| crystal | space group | method | result |
|---|---|---|---|
| triclinic Sc4TeS3Se | P-1 | DFT-r2SCAN | mean distance from S to its 4 nearest neighbours 2.600 Å |
| monoclinic Li4Si2TeSe4S | Cm | DFT-PBEsol | mean distance from S to its 4 nearest neighbours 2.403 Å; mean distance from Te to its 4 nearest neighbours 2.644 Å |